Simulation summary

[r2SCAN + Landauer transport] S solute at the Σ9 (114)[1-10] STGB in bcc Mo, interstitial solute, 4.75×10¹⁴ atoms/cm² (remark: this method missed its lab check on pure metals' clean boundaries; the solute changed the boundary's structure; may not be converged): specific resistance added to the clean boundary's = 0.31 fΩ m², specific resistance = 1.20 fΩ m², mean electron reflection probability = 59.6 %, Landauer conductance per area = 0.4965 ×10¹⁵ S/m²
[LAK + Landauer transport] O guest atom in an interstitial hole of the asymmetric 86° (8 -9 1 5)/(4 -3 -1 -15) grain boundary of A3 (hcp) Ru, site at rank 2 of 143 in descending stability according to a machine-learned interatomic potential, solute atoms per area 0.97 nm⁻² (remark: the same calculation in r2SCAN missed its lab check on pure metals' clean boundaries): specific resistance added to the clean boundary's = 0.032 fΩ m², specific resistance = 0.853 fΩ m², mean electron reflection probability (incident from the (8 -9 1 5) grain) = 55.5 %, mean electron reflection probability (incident from the (4 -3 -1 -15) grain) = 61.3 %, Landauer conductance per area = 0.6841 ×10¹⁵ S/m²